First-principles data

CoCu in R-3m, at 10 GPa
functional: SCAN+rVV10
magnetic moment: 0.87 μB/atom

cubic VCd<sub>12</sub> in Im-3
functional: DFT-PBEsol
magnetic moment: 0.20 μB/atom

trigonal SrMnWO<sub>6</sub> in P312
functional: TM
magnetic moment: 0.33 μB/atom

orthorhombic CrSCl in Pmmn
functional: TASK
magnetic moment: 1.00 μB/atom